formula, case, theory, remark, result
Mg in place of one Pd atom 1.9 Å below the Pd(100) surface, -, RPBE on rescaled rev-vdW-DF2 geometries, the same calculation in rev-vdW-DF2 missed its lab check on pure metals, "Mg_Pd defect formation energy with chemical potentials from solid Mg and solid Pd -2.22 eV; impurity segregation energy, E(this site) − E(same site type 3.9 Å deep) -0.10 eV"
single P-for-Al substitution 4.2 Å under the mixed Al–Ru termination of RuAl(110), -, RPBE on rescaled rev-vdW-DF2 geometries, the same calculation in rev-vdW-DF2 missed its lab check on pure metals, ΔE for host + PH3(g) → host with P in place of one Al + 3/2 H2(g) + Al(s) 0.06 eV
W in place of one Si atom 4.6 Å below the Si-terminated NiSi2(111) surface, W relaxes off the site, RPBE on rescaled rev-vdW-DF2 geometries, the same calculation in rev-vdW-DF2 missed its lab check on pure metals, W_Si defect formation energy with chemical potentials from solid W and solid Si 1.34 eV
Ru(0001) with one Ru atom 2.1 Å below the surface replaced by B, -, RPBE on rescaled rev-vdW-DF2 geometries, the same calculation in rev-vdW-DF2 missed its lab check on pure metals, "ΔE for host + BH3(g) → host with B in place of one Ru + 3/2 H2(g) + Ru(s) 0.76 eV; impurity segregation energy, E(this site) − E(same site type 4.2 Å deep) -0.37 eV"
one I atom filling a single Si vacancy in the uppermost plane of the Co/Si-terminated CoSi2 (110) facet, I moves off-site on relaxation, BEEF-vdW on rescaled rev-vdW-DF2 geometries, the same calculation in rev-vdW-DF2 missed its lab check on pure metals, "ΔE for host + HI(g) → host with I replacing one Si + ½ H2(g) + Si(s) -0.40 eV; impurity segregation energy, E(this site) − E(same site type 3.8 Å deep) -4.07 eV"
substitutional As at the Ta site 1.2 Å below the Si-terminated TaSi2(10-12) surface, -, RPBE on rescaled rev-vdW-DF2 geometries, "the same calculation in rev-vdW-DF2 missed its lab check on pure metals; metastable, as the impurity lies lower away from the site", ΔE for host + AsH3(g) → host with As in place of one Ta + 3/2 H2(g) + Ta(s) 2.22 eV
one S-for-Si substitution 1.9 Å deep in NbSi2(10-12) with Si termination, -, RPBE on rescaled rev-vdW-DF2 geometries, the same calculation in rev-vdW-DF2 missed its lab check on pure metals, "substitution energy ΔE_sub (S reservoir: H2S gas minus H2, Si reservoir: solid Si) 0.61 eV; impurity segregation energy, E(this site) − E(same site type 4.1 Å deep) -0.32 eV"
substitutional N at the Si site 2.1 Å below the Sc-terminated ScSi(010) surface, axes c < a < b, rev-vdW-DF2, "this method missed its lab check on pure metals; run without spin, though it may be magnetic", "ΔE for host + NH3(g) → host with N in place of one Si + 3/2 H2(g) + Si(s) 1.18 eV; impurity segregation energy, E(this site) − E(same site type 5.4 Å deep) -0.38 eV"
one Zr atom filling a single Sc vacancy 4.9 Å beneath the Al/Sc-terminated (111) facet of Al3Sc, -, RPBE on rescaled rev-vdW-DF2 geometries, the same calculation in rev-vdW-DF2 missed its lab check on pure metals, Zr_Sc defect formation energy with chemical potentials from solid Zr and solid Sc -0.24 eV
Ge in place of one Ni atom in the top plane of the ferromagnetic Ni(111) surface, -, RPBE on rescaled rev-vdW-DF2 geometries, the same calculation in rev-vdW-DF2 missed its lab check on pure metals, "Ge-for-Ni substitutional energy E_subst (reference states: pure solid Ge, pure ferromagnetic solid Ni) -1.45 eV; impurity segregation energy, E(this site) − E(same site type 4.0 Å deep) -0.72 eV"
substitutional Be on the Ta site in amorphous Ta2N, site-averaged, DFT-r2SCAN, not checked against measurements; a learned potential made the glass, "ΔE_sub, reference: bulk Be, bulk Ta 0.74 eV"
F_Mo defect at a depth of 2.3 Å in Mo/Si-terminated tetragonal MoSi2(110), F moves off-site on relaxation, r²SCAN+rVV10 on rescaled rev-vdW-DF2 geometries, the same calculation in rev-vdW-DF2 missed its lab check on pure metals, "ΔE for host + HF(g) → host with F replacing one Mo + ½ H2(g) + Mo(s) 4.29 eV; impurity segregation energy, E(this site) − E(same site type 4.6 Å deep) -0.38 eV"
substitutional Ge at the Zr site 4.6 Å below the Si-terminated ZrSi2(021) surface, axes c < a < b, RPBE on rescaled rev-vdW-DF2 geometries, "the same calculation in rev-vdW-DF2 missed its lab check on pure metals; metastable, as a structure with a displaced host atom lies lower", Ge_Zr defect formation energy with chemical potentials from solid Ge and solid Zr 4.43 eV
Ni in place of one Rh atom 3.3 Å below the Si-terminated MnP-type RhSi(011) surface, axes b < a < c, RPBE on rescaled rev-vdW-DF2 geometries, the same calculation in rev-vdW-DF2 missed its lab check on pure metals, "substitutional incorporation energy of Ni from its ferromagnetic elemental solid, with the displaced Rh placed in solid Rh 0.63 eV"
W in place of one Mo atom 4.0 Å below the stepped Mo(321) surface, -, RPBE on rescaled rev-vdW-DF2 geometries, the same calculation in rev-vdW-DF2 missed its lab check on pure metals, W_Mo defect formation energy with chemical potentials from solid W and solid Mo 0.01 eV
Ni in place of one Si atom 3.1 Å below the Ni-terminated δ-Ni2Si(100) surface, b < a < c setting, RPBE on rescaled rev-vdW-DF2 geometries, the same calculation in rev-vdW-DF2 missed its lab check on pure metals; the clean slab may be magnetic, "substitutional incorporation energy of Ni from its ferromagnetic elemental solid, with the displaced Si placed in solid Si 1.98 eV"
Al(111) with one Al atom 2.4 Å below the surface replaced by Sb, -, rev-vdW-DF2, this method missed its lab check on pure metals, "ΔE for host + SbH3(g) → host with Sb in place of one Al + 3/2 H2(g) + Al(s) -0.56 eV; impurity segregation energy, E(this site) − E(same site type 4.7 Å deep) -0.10 eV"
W in place of one Ru atom 4.2 Å below the Ru/Si-terminated CsCl-type RuSi(110) surface, -, r²SCAN+rVV10 on rescaled rev-vdW-DF2 geometries, the same calculation in rev-vdW-DF2 missed its lab check on pure metals, W_Ru defect formation energy with chemical potentials from solid W and solid Ru 2.02 eV
one Ga atom filling a single Si vacancy in the uppermost plane of the Ni/Si-terminated NiSi (111) facet, b < a < c setting, r²SCAN+rVV10 on rescaled rev-vdW-DF2 geometries, the same calculation in rev-vdW-DF2 missed its lab check on pure metals, "ΔE for host + GaH3(g) → host with Ga in place of one Si + 3/2 H2(g) + Si(s) -1.64 eV; impurity segregation energy, E(this site) − E(same site type 4.9 Å deep) -0.31 eV"
Pt(111) with one Pt atom 2.3 Å below the surface replaced by W, -, RPBE on rescaled rev-vdW-DF2 geometries, the same calculation in rev-vdW-DF2 missed its lab check on pure metals, W_Pt defect formation energy with chemical potentials from solid W and solid Pt -2.01 eV
substitutional Mg at the Ir site 0.8 Å below the Si-terminated IrSi(011) surface, "off-site relaxation of Mg, indices for a cell with b < a < c", RPBE on rescaled rev-vdW-DF2 geometries, the same calculation in rev-vdW-DF2 missed its lab check on pure metals, "Mg_Ir defect formation energy with chemical potentials from solid Mg and solid Ir 0.36 eV; impurity segregation energy, E(this site) − E(same site type 3.5 Å deep) -0.26 eV"
substitutional Pt at the Ti site 1.0 Å below the Si-terminated C54-TiSi2(111) surface, "crystal axes a, b, c in order of increasing length", rev-vdW-DF2, this method missed its lab check on pure metals; the clean surface is partly reconstructed, "Pt_Ti defect formation energy with chemical potentials from solid Pt and solid Ti 0.26 eV; impurity segregation energy, E(this site) − E(same site type 4.7 Å deep) -1.17 eV"
single Pt-for-Al substitution 2.2 Å under the mixed Al–Ir termination of IrAl(110), -, rev-vdW-DF2, this method missed its lab check on pure metals, "Pt_Al defect formation energy with chemical potentials from solid Pt and solid Al 3.10 eV; impurity segregation energy, E(this site) − E(same site type 4.4 Å deep) -0.34 eV"
Mg in place of one Al atom in the top plane of the Al/Rh-terminated RhAl(110) surface, -, r²SCAN+rVV10 on rescaled rev-vdW-DF2 geometries, the same calculation in rev-vdW-DF2 missed its lab check on pure metals, "Mg_Al defect formation energy with chemical potentials from solid Mg and solid Al 0.58 eV; impurity segregation energy, E(this site) − E(same site type 4.3 Å deep) -0.27 eV"